{"compound": "CdZnSe2", "space_group": "P3m1", "method": "MACE-MPA-0 (machine-learned potential)", "E_f [eV/atom]": -0.7}